Calculations on an undercoordinated C atom with three Si neighbours near the interface of 4H-SiC/SiO2 on the polar faces of the 4H-SiC (at a depth of 0.9 Å in 4H-SiC, measured from interface 2 between its C face (000-1) and SiO2) with hybrid DFT (HSE06) (remark: one site in one model; this method missed its lab check) yield an isotropic C-13 hyperfine parameter of the atom with the largest spin population, charge 0 of 103.5 MHz.